Calculated properties

2H-aluminum nitride, Zn substitutional on Al, net spin 1 μB at charge 0 and 0 μB at charge -1
functional: r²SCAN
remark: from an extrapolated curve; such barriers missed their lab check, and real ones can be far lower
classical barrier for hole capture at charge state -1 (configuration-coordinate diagram): 0.02 eV

CaRhSn2 (Cmcm), r2SCAN structure, axes a < c < b
functional: r2SCAN + Boltzmann transport with a constant mean free path
remark: this method missed its lab check; a component's sign depends on the scattering that is assumed
initial slope dρ_H/dB of the ordinary Hall resistivity for B ∥ a at 295 K (negative if electron-like): -1.16 ×10⁻¹⁰ m³/C
initial slope dρ_H/dB of the ordinary Hall resistivity for B ∥ b at 295 K (negative if electron-like): 6.32 ×10⁻¹⁰ m³/C
295 K low-field ordinary Hall coefficient (B along c, electrons negative, holes positive): 2.53 ×10⁻¹⁰ m³/C
direction-averaged ordinary low-field Hall coefficient RH at 295 K (negative for electrons): 2.56 ×10⁻¹⁰ m³/C

Si3H8 on Si-precovered (8.8 nm⁻²), Si-terminated C54-TiSi2(111), 1.36 nm² cell
functional: rev-vdW-DF2
net charge of the adsorbed species by Bader analysis: -0.06 e
work-function difference between the surface with and without the adsorbate: -0.05 eV
ω_max of the adsorbate (harmonic): 2150 cm-1

gas-phase reaction ZrCl3(NHMe) → ZrCl3 + NHMe
functional: a collision-limit estimate on r2SCAN-D4//PBE0-D3(BJ)
remark: not checked against measurements
log10 of an upper bound on the high-pressure rate constant in s⁻¹ at 200 °C: -23.1
log10 of an upper bound on the high-pressure rate constant in s⁻¹ at 300 °C: -15.8
log10 of an upper bound on the high-pressure rate constant in s⁻¹ at 400 °C: -10.7